{"formula": "a-In–Ga–Zn–O with cation ratio In:Ga:Zn = 5:1:6", "case": "O atom (bonded to 4 Zn; 3.49 Å from the defect) at an O vacancy (charge 0; the missing O was bonded to 2 In and 2 Zn; nearest metals Zn at 2.1 Å, In at 2.3 Å, Zn at 2.3 Å, In at 2.5 Å and Zn at 2.9 Å)", "xc": "HSE06 on r²SCAN geometries", "remark": "such values missed their lab check; a learned potential made the glass; it may ionize in a larger cell", "quadrupole coupling C_Q of ¹⁷O [MHz]": -3.51}
{"formula": "SiCH3/PtSi(011), Si-terminated, axes b < a < c", "xc": "r²SCAN+rVV10//rev-vdW-DF2", "remark": "the same calculation in rev-vdW-DF2 missed its lab check", "formation energy (against CH4(g), SiH4(g) and H2(g)) [eV]": -0.16}